Simulation summary

We ran r2SCAN meta-GGA on the phosphorus impurity in a cavity of the amorphous Ti₀.₅₀(Si,Ge)0.50 overlayer at its contact with the Si₀.₅Ge₀.₅ substrate (site 3, neighbouring 2 Ti, 2 Ge and 2 Si, sample 17) and found that its excess volume introduced by the dopant is 7.86 Å3, its residual energy E_res after removing the dopant is 0.00064 eV and its absolute residual volume change after dopant removal is 0.31 Å3.

We ran r2SCAN meta-GGA on a Σ17(410) Cu GB (variant 2) with C_i in void 2 and found that its segregation energy per defect is -0.57 eV and its volume expansion per unit boundary area is 0.466 Å.

We ran RPA (VASP) on oxygen adsorbed on Co(0001) strained by +2% and found that its incremental adsorption energy of O from 1/2 to 1 ML coverage is -0.8 eV.

We ran r2SCAN (our DFT code, on a learned potential's structure, mesh ang: 32) on a Σ5(310) grain boundary in Cu, second form, with O in hole 2 and found that its segregation energy per defect is -0.48 eV.

When the Ru (101̄4) grain boundary (structure 2) with C at interstitial site 2 is calculated with r2SCAN (CP2K, on a learned potential's structure, mesh ang: 40, transmission mesh ang: 220), the resistance-area product is 0.475 fΩ m².

We ran BEEF-vdW (VASP, free layers: 2, k points: 18, layers: 4) on oxygen adsorbed on a single atomic layer of palladium over rhodium on ruthenium (0001) and found that its energy of adsorption of oxygen at 1/4 ML surface coverage is -0.66 eV and its ΔWF at 1/4 ML coverage is 0.81 eV.

When oxygen adsorbed on Pd(111) strained by +0.6% is calculated with RPA (VASP, free layers: 2, layers: 4), the energy of adsorption of oxygen at 1/4 ML surface coverage is -1.29 eV and the adsorption energy of oxygen on increasing the coverage from 1/4 to 1/2 ML is -0.71 eV.

When chemisorbed oxygen on Ir/Pt(111) capped with one monolayer of Pt is calculated with PET-MAD (a learned potential), the energy of adsorption of oxygen at 1/4 ML surface coverage is -2.11 eV, the adsorption energy of oxygen on increasing the coverage from 1/4 to 1/2 ML is -1.49 eV, the incremental adsorption energy of O from 1/2 to 1 ML coverage is -0.39 eV and the out-of-plane O vibration frequency at 1/4 monolayer is 458 1/cm.

When oxygen adsorbed on Zr(0001) strained by -1.3% is calculated with the mean of r2SCAN and BEEF-vdW, the energy of adsorption of oxygen at 1/4 ML surface coverage is -5.96 eV, the adsorption energy of oxygen on increasing the coverage from 1/4 to 1/2 ML is -5.79 eV, the incremental adsorption energy of O from 1/2 to 1 ML coverage is -5.13 eV and the energy to exchange the top two layers with adsorbed oxygen is 0.00 eV atom⁻¹.

We ran r2SCAN (VASP, free layers: 3, k points: 12, layers: 6, spin orbit: False) on O₂ on O-covered Re(0001) (θO = 1/4 ML) (remark: may be unconverged) and found that its initial work function before O₂ adsorbs is 5.11 eV.

When the B-on-Si defect in atomic layer 5 (site 2, next to 4 Si atoms) of the Si/amorphous Ti₀.₅₀Si₀.₅₀ junction, sample 10 is calculated with r2SCAN (our DFT code, on VASP's structure, k points: 4), the impurity segregation energy from the bulk is -0.38 eV and the electron Schottky barrier shift ΔφBn is 1.102 eV.

We ran HSE06 (VASP, on a learned potential's structure, mesh: 2) on the Si jump Si²⁺ → O → C with carbon in place of Si³⁺ in Si(110)/SiO₂ interface model D (across no. 12, Si-O-Si bond angle of 134°) and found that its defect formation energy E_form, taking the atom in crystalline silicon as the reference is 2.52 eV.

We ran BEEF-vdW (Quantum ESPRESSO, free layers: 2, k points: 12, layers: 4) on oxygen adsorbed on Ir(111) strained by +5% and found that its incremental adsorption energy of O from 1/2 to 1 ML coverage is -0.98 eV.

When O/Ta/Ir/Ta(110) at -2% strain is calculated with the mean of r2SCAN and BEEF-vdW, the energy of adsorption of oxygen at 1/4 ML surface coverage is -5.24 eV, the adsorption energy of oxygen on increasing the coverage from 1/4 to 1/2 ML is -4.79 eV, the incremental adsorption energy of O from 1/2 to 1 ML coverage is -4.00 eV, the ΔWF at 1/4 ML coverage is -0.25 eV, the out-of-plane O vibration frequency at 1/4 monolayer is 496 1/cm and the energy to exchange the top two layers with adsorbed oxygen is 1.3 eV atom⁻¹.

We ran CCSD(T) at the basis limit on the Al(NH₂) + H₃C–SiH₃ insertion reaction and found that its ΔE‡_ins is 151.88 kJ/mol, its energy of reaction is -95.62 kJ/mol and its singlet–triplet separation of the inserting reagent is 251.27 kJ/mol.

When Si hopping along Si⁰-Si²⁺-O at a thick Si(001)/SiO2 interface, model A (entry 18: Si-Si 2.41 Å, Si-O-Si 135°) at -3.0% strain is calculated with HSE06 (CP2K, on relaxed structures, arrangements: 3), the site energy difference (final site minus initial site) is 0.250 eV.

We ran the mean of r2SCAN and BEEF-vdW on oxygen adsorbed on Ni(111) strained by +1% and found that its energy of adsorption of oxygen at 1/4 ML surface coverage is -2.42 eV, its ΔWF at 1/4 ML coverage is 0.92 eV and its energy to exchange the top two layers with adsorbed oxygen is 0.00 eV atom⁻¹.

We ran PET-MAD (a learned potential, grain ang: 16, relaxed ang: 11) on the Mo Σ5(210) grain boundary with substitutional S at the tight site and found that its segregation energy per defect is -2.03 eV, its grain boundary formation energy is 0.48 J/m² and its volume expansion per unit boundary area is 0.873 Å.

We ran r2SCAN meta-GGA on a (202̄1) grain boundary in ruthenium doped interstitially with oxygen at position 2 and found that its segregation energy per defect is -1.03 eV, its grain boundary formation energy is 0.32 J/m², its volume expansion per unit boundary area is 0.340 Å and its resistance-area product is 0.621 fΩ m².

When wide model 8 of the a-Ti₀.₅₀Si₀.₅₀/Si interface with Se_Si in plane 4 (site 6, 4 Si in the first shell) is calculated with HSE06+SOC, the impurity segregation energy from the bulk is -1.52 eV and the electron Schottky barrier shift ΔφBn is -0.446 eV.

We ran PET-MAD (a learned potential) on S migration along the Si⁰–Si²⁺–Ge path (Ge substituting for O) at the Si(001)/SiO₂ interface (model B, entry 45, Si–Si bond length 2.33 Å, Si–O–Si bond angle 149°) and found that its defect formation energy E_form, taking the atom in crystalline silicon as the reference is -0.88 eV.

When a Σ3(111) grain boundary in Mo with a vacancy at the compressed site (2-fold supercell) is calculated with LDA (SIESTA, on a learned potential's structure, basis: double-ζ polarised, mesh ang: 28, reach ang: 12, transmission mesh ang: 130), the resistance-area product is 0.775 fΩ m².

When oxygen on a monolayer of Ir on Pt on Os(0001) is calculated with HSE06 (VASP, free layers: 2, layers: 4), the energy of adsorption of oxygen at 1/4 ML surface coverage is -2.25 eV and the ΔWF at 1/4 ML coverage is 0.24 eV.

When the Ru (112̄3) GB with C_i (site 1) + S_i (site 2) + V_Ru (loose site) + C_Ru (tight site) is calculated with r2SCAN (CP2K, on a learned potential's structure, mesh ang: 28, transmission mesh ang: 130), the resistance-area product is 0.843 fΩ m².

We ran HSE06 (our DFT code, on a learned potential's structure, coarse mesh) on a (100) twist grain boundary (Σ = 5) in copper with a monovacancy on the large-volume site and found that its segregation energy per defect is -0.846 eV and its grain boundary formation energy is 0.944 J/m².

When an amorphous Ti₀.₅₀Si₀.₅₀ contact on Si (sample 3) with Ga in place of the Si atom at site 1 in the film (adjacent to 4 Ti and 3 Si) is calculated with r2SCAN meta-GGA, the excess volume introduced by the dopant is 1.99 Å3, the residual energy E_res after removing the dopant is 0.021 eV and the absolute residual volume change after dopant removal is 0.97 Å3.

When the reaction of HF with F2Si in an F-capped Si3O3 ring is calculated with CCSD(T) (PySCF, jul-cc-pV(D+d)Z), the reaction energy is -0.488 eV.

When the Σ13(510) GB of Cu (V_Cu at the loosely packed site, S_Cu at the tightly packed site) is calculated with LDA (CP2K, on a learned potential's structure), the resistance-area product is 0.479 fΩ m².

When Si₀.₅Ge₀.₅ contacted by amorphous Ti₀.₅₀(Si,Ge)0.50 (sample 10) with Ga in place of Ge at site 3 of plane 3 (neighboring atoms: 2 Ge, 2 Si) is calculated with r2SCAN meta-GGA, the excess volume introduced by the dopant is -3.86 Å3, the residual energy E_res after removing the dopant is 2e-05 eV and the absolute residual volume change after dopant removal is 0.072 Å3.

We ran r2SCAN (VASP, unrelaxed) on the S-on-Si defect in atomic layer 1 (site 1, next to 4 Si atoms) of the Si/amorphous Ti₀.₅₀Si₀.₅₀ junction, sample 20 and found that its impurity segregation energy from the bulk is -0.79 eV and its electron Schottky barrier shift ΔφBn is -0.420 eV.

When the Rh Σ3(112) GB with S (site 1) and Cl (site 3) interstitials is calculated with PET-MAD (a learned potential, grain ang: 15, relaxed ang: 10), the segregation energy per defect is -1.08 eV, the grain boundary formation energy is -1.09 J/m² and the volume expansion per unit boundary area is 2.37 Å.

When the second variant of the Σ13(320) molybdenum grain boundary with one carbon atom occupying interstitial position 1 and another occupying interstitial position 2 is calculated with r2SCAN meta-GGA, the segregation energy per defect is -2.39 eV, the grain boundary formation energy is 0.0600 J/m² and the volume expansion per unit boundary area is 0.443 Å.